{"compound": "Ta4NbW", "space_group": "P4/mmm, no. 123", "method": "r2SCAN meta-GGA", "mean atomic volume [Å³/atom]": 18}
{"compound": "Ta4GaTe2Se2S4", "space_group": "Imm2", "method": "GGA-PBEsol", "mean atomic volume [Å³/atom]": 22}
{"compound": "CuAgAl2O4", "space_group": "P2/m", "method": "r2SCAN meta-GGA", "mean atomic volume [Å³/atom]": 10}
{"compound": "ordered In0.6Ga0.4P", "space_group": "Cm, no. 8", "method": "SevenNet-l3i5 (machine-learned potential)", "mean atomic volume [Å³/atom]": 24}
{"compound": "FeCoNi5Pt", "space_group": "Immm, no. 71", "method": "r2SCAN meta-GGA", "mean atomic volume [Å³/atom]": 12}
{"compound": "TiAl3Cu", "space_group": "Cm, no. 8", "method": "GGA-PBEsol", "mean atomic volume [Å³/atom]": 15}
{"compound": "InGaAlB2Sb5", "space_group": "Cm, no. 8", "method": "GGA-PBEsol", "mean atomic volume [Å³/atom]": 25}
{"compound": "NiCu2Al", "space_group": "I-4m2, no. 119", "method": "MACE-MPA-0 (machine-learned potential)", "mean atomic volume [Å³/atom]": 12}
{"compound": "AgCuIn2S4", "space_group": "I-42m, no. 121", "method": "N12", "mean atomic volume [Å³/atom]": 22}
{"compound": "Ba3Sc2Bi4", "space_group": "C2/m, no. 12", "method": "GGA-PBEsol", "mean atomic volume [Å³/atom]": 37}
{"compound": "Cs3AgAuI", "space_group": "C2/c, no. 15", "method": "HSE06 hybrid DFT", "mean atomic volume [Å³/atom]": 57}
{"compound": "Mg4HfAg5", "space_group": "P4/mmm", "method": "r2SCAN meta-GGA", "mean atomic volume [Å³/atom]": 18}
{"compound": "ordered MoS0.5Te1.5", "space_group": "Pmn2_1, no. 31", "method": "r²SCAN+rVV10", "mean atomic volume [Å³/atom]": 24}
{"compound": "Zr3N2", "space_group": "R-3c, no. 167", "method": "r2SCAN meta-GGA", "mean atomic volume [Å³/atom]": 14}
{"compound": "Hg2Mg3STe2Se2", "space_group": "Pm", "method": "MACE-MPA-0 (machine-learned potential)", "mean atomic volume [Å³/atom]": 31}
{"compound": "Ba3CaPt6Cu2", "space_group": "R3m, no. 160", "method": "r2SCAN meta-GGA", "mean atomic volume [Å³/atom]": 20}